Computed values

We ran PBE0-D3(BJ)/SMD//B3LYP-D4 on the aqueous cleavage of the Si-O bond of Si(CH=CH2)(CH3)2-OSiH3 (a cluster model of a silylated oxide or low-k film) by water (helped by H3PO4) (microsolvated by 3 extra waters, 1 mol/L etchant, direct reaction without forming an adduct, not the most favorable path found) (remark: this method missed its lab check) and found that its Gibbs free energy barrier at 25 °C (largest rise from the reactants or any preceding minimum) is 105.5 kJ mol⁻¹.

When a polar Pca2_1 ZrO2(001) slab between the (110) faces of two tungsten electrodes shorted together (8 cation planes thick, bcc W strained to fit the film, abrupt single-domain model, polarization counted from cubic fluorite, with 1 O added for each outermost cation at its top interface, polarized toward the top interface, at the interface that the polarization points away from) is calculated with r2SCAN+rVV10 (remark: not checked against measurements), the areal density of O(film)–W(electrode) contacts is 17.5 per nm², the closest O(film)···W(electrode) contact is 2.04 angstrom, the avg. contact length, film O to electrode W is 2.16 angstrom, the areal density of Zr(film)–W(electrode) contacts is 28.8 per nm², the closest Zr(film)···W(electrode) contact is 2.98 angstrom and the avg. contact length, film Zr to electrode W is 3.44 angstrom.

We ran r2SCAN+rVV10 with HSE06 band edges on an Ag substitutional on Ge in Ge4Se3S (space group No. 2) (chemically ordered alloy, 2i lattice site, coordination shell of 1 S and 2 Se with mean radius 2.53 Å) (remark: a lower state may be missing; this method missed its lab check on levels) and found that its zero-phonon line for hole capture in charge state -3 is 1.07 eV, its relaxation energy for hole capture in charge state -3 is 0.30 eV, its average vibrational quantum for hole capture by a center of charge -3 is 16 meV, its lower bound on the Huang–Rhys factor S for hole capture in charge state -3 is 19.5, its classical NMP hole-capture barrier (initial charge state -3) is 0.49 eV and its emission linewidth at 300 K for hole capture by the -3 charge state is 0.30 eV.

When the first transition state in the aqueous cleavage of the Si-N bond of Si(OSiH3)(NH2)2-NHSiH3 (a cluster model of silicon oxynitride) by two HF (3 further explicit waters, etchant at 1 mol/L, its parts already together, associative path; at this point: Si-F forms) is calculated with B3LYP-D4/C-PCM, the Si(central)–N(leaving) bond length is 1.700 angstrom, the magnitude of the imaginary vibrational frequency is 93 1/cm, the interatomic distance r(Si-F) for the developing bond is 2.409 angstrom and the angle θ between the incipient bond and the bond to the leaving group (LG) is 80 °.

We ran r2SCAN+rVV10 in VASP on CF2/GaAs(100)-(2×2), As dimers with one H apiece (not dissociated, surface concentration 0.78E14 cm-2) (remark: not checked against measurements; at best metastable, as a reacted form is lower in r2SCAN+rVV10; a bond of the surface opens) and found that its adsorption energy, negative when adsorption is favourable is -1.41 eV.

When the aqueous oxidation of the Si-Si bond of Si(NH2)3-SiH3 (a cluster model of silicon-rich nitride) by H2O2 (1 M etchant, +3 explicit H2O, multi-step oxidation) is calculated with LC-ωPBE-D3(BJ)/SMD//B3LYP-D4 (remark: this method missed its lab check), the Gibbs free energy of the reactant complex relative to the separated reactants at 25 °C is 11.3 kJ mol⁻¹, the G(TS1) − G(separated reactants) for Si–O formation at 25 °C is 48.3 kJ mol⁻¹, the Gibbs free energy of the intermediate (adduct) relative to the separated reactants at 25 °C is -7.3 kJ mol⁻¹, the ΔG(TS2) vs. separated reactants (Si–O forming, Si–Si and O–O breaking, 25 °C) is 55.6 kJ mol⁻¹ and the ΔG of the product complex vs. separated reactants (25 °C) is -574.5 kJ mol⁻¹.

When an Ir substitutional on Al in 2H-AlN (charge -2, spin 1, about C3v symmetry, nucleus: N with 3 Al at 1.84 Å and 1 Ir at 2.03 Å, 2.03 Å from the atom with the most spin) is calculated with DFT-HSE06, the p-projected spin magnetization within the atom's PAW sphere is 0.066 electrons.

We ran RPBE ΔSCF on r2SCAN+rVV10 geometries on a C atom (bonded to 3 H and Pt, and to Ta of the surface) of intact adsorbed Pt(MeCp)Me3 on clean c-TaN(100) with a distorted structure (θ = 0.65 nm⁻²) (remark: its lab check passed, but had no case like this; the thin slab distorts; the surface is metastable, as it has a lower form; partly dissociated, with a bond stretched by over 18%; the slab is probably too thin, so it may be 0.4 eV off) and found that its C 1s binding energy (referenced to the Fermi level, calibrated to one measured line) is 284.04 eV.

We ran DD-RSH-CAM on a vanadium substitutional on Ge in quartz-type GeO2 (remark: less sure for a partly filled d or f shell; the host's gap may be too wide; this method missed its lab check) and found that its trap level Et − Ev (+/0) is 4.05 eV, its trap depth Ec − Et (+/0) is 4.33 eV, its trap level Et − Ev (0/-) is 5.80 eV and its trap depth Ec − Et (0/-) is 2.57 eV.

When CH2CCHNCH2 adsorbed on Al/Cu-terminated θ-CuAl2(101) is calculated with detailed balance with unit sticking on rev-vdW-DF2 (remark: this method missed its lab check on binding energies), the log10 of the thermal desorption rate constant k_des in s⁻¹ at 200 °C is -8.6, the log10 of the thermal desorption rate constant k_des in s⁻¹ at 300 °C is -3.7 and the log10 of the thermal desorption rate constant k_des in s⁻¹ at 400 °C is -0.3.

We ran r2SCAN+rVV10 on an O atom (bonded to C; O-C 1.15 Å) of intact adsorbed Cr(CO)6 on hydroxylated monoclinic HfO2(-111) surface (2.3 terminal OH/nm², 2.3 bridging OH/nm²) (θ = 0.76 nm⁻²) (remark: a bond of the surface opens) and found that its Δz above the uppermost heavy atom of the adsorbate-free surface is 4.3 angstrom.

We ran ωB97X-D3(BJ) on the gas-phase formation of Ir(CH3)4F2 and Al(CH3)2F from Ir(CH3)3F3 and Al(CH3)3 via ligand exchange and found that its transition-state entropy at 298 K and 1 bar (relative to the separated reactants, doublet path) is -206.1 J/(mol K) and its zero-point contribution to the transition-state enthalpy (relative to the separated reactants, doublet path) is 8.4 kJ/mol.

We ran HISS on an N vacancy with added Cl near the interface of pseudomorphic Al0.25Ga0.75N on GaN(0001) (1.6 Å into the GaN from interface 1, the Ga face, (0001), of GaN against Al0.25Ga0.75N) (remark: one site in one model; not checked against measurements) and found that its dissociation energy for release of a free Cl atom, defect charge q = +2 in both initial and final states is 4.14 eV, its binding energy relative to an isolated Cl atom (positive if bound) with the Fermi level at the valence band maximum of GaN is 3.23 eV, its binding energy relative to an isolated Cl atom with the Fermi level at midgap of GaN (positive = bound) is 2.97 eV and its Eb vs. free Cl atom (EF = Ec of GaN, > 0 if bound) is 0.09 eV.

We ran r2SCAN with semicore states on an O atom (bonded to 3 In and 1 Ga at 2.10 to 2.37 Å) in non-crystalline In–Ga–Zn oxide with [In]:[Ga]:[Zn] = 2:1:2 (quenched structure 7, no defects) (remark: such values missed their lab check; a learned potential made the glass) and found that its nuclear quadrupole coupling constant C_Q of ¹⁷O is -1.73 MHz.

We ran r2SCAN+rVV10 on anatase TiO2 with 2 In for Ti and 1 O vacancy in 16 formula units (lowest arrangement found, stress-free, space group Pm) (remark: not checked against measurements) and found that its smallest lattice constant is 3.780 angstrom, its second-longest lattice constant is 3.781 angstrom, its length of the longest cell axis is 9.844 angstrom, its V/f.u. is 35.18 Å3 and its maximum atomic displacement from ideal positions is 0.62 angstrom.

When the band of the rock of SiH2 bonded to C and Ge (mixed with the rock of CH3 bonded to Si; one mode per cell) at the reacting site after the step SiH3CH3(g) → SiH2CH3* + H* (at the two atoms of one dimer (bare Ge and bare Ge)) on clean Ge(001)-2×1 (2.6 nm² cell) is calculated with rev-vdW-DF2 (remark: the product may have lower forms), the harm. freq. is 422 1/cm.